Calculated properties

HSE06 gives Ca4SmO(BO3)3 (SmCOB) [#8] (remark: 4f levels left out) a calculated least direct gap of 6.16 eV.